crystal; space group; system; method; remark; defect formation energy at mid-gap [eV]
CsO₈P₂Sb; P-3, No. 147; Ge replacing Sb (GeSb), in the growth limit that most favours this defect; r²SCAN with HSE06 band edges; further charges may be stable; 0.40
HfZr3O8; I-42m; Hf vacancy, in the growth that favours it most; r²SCAN with HSE06 band edges; -; 1.43
O₂₆Si₄Sr₃Ta₆; P-62m, No. 189; W replacing Ta (WTa), in the growth limit that most favours this defect; r²SCAN with HSE06 band edges; further charges may be stable; -0.94
LuO₄Ta; I4₁/a, No. 88; Cl replacing O (ClO), in the growth limit that most favours this defect; r²SCAN with HSE06 band edges; further charges may be stable; 1.34
Cd₂Na₁₄O₉; P-3, No. 147; Na-on-Cd antisite defect (NaCd), in the growth limit that most favours this defect; r²SCAN with HSE06 band edges; further charges may be stable; 0.62
La2W2O9; P-1; Nb on W's site, site 2i at 0.34 0.35 0.8, in the growth that favours it most; r²SCAN with HSE06 band edges; -; 0.65
Ca4Al2Si2O11; C2; N on O's site, site 4c at 0.02 0.79 0.75, in the growth that favours it most; r²SCAN with HSE06 band edges; -; 0.99
InNbO4; C2/m; Ni on Nb's site, in the growth that favours it most; r²SCAN with HSE06 band edges; further charges may be stable; 3.52
BaMo₃O₁₀; P2₁/c, No. 14; Y replacing Ba (YBa), in the growth limit that most favours this defect; r²SCAN with HSE06 band edges; further charges may be stable; 0.51
HfO₄Zr; P2₁, No. 4; N replacing O (NO), 2a site (0.43, 0.14, 0.37), most favorable growth conditions for the defect; r²SCAN with HSE06 band edges; further charges may be stable; 1.56
Ba2InSbO6; Fm-3m; La on Ba's site, in the growth that favours it most; r²SCAN with HSE06 band edges; further charges may be stable; -1.18
NbO₄Sc; Pnc2, No. 30; Cl replacing O (ClO), 4c site (0.19, 0.21, 0.29), most favorable growth conditions for this defect; r²SCAN with HSE06 band edges; further charges may be stable; 0.42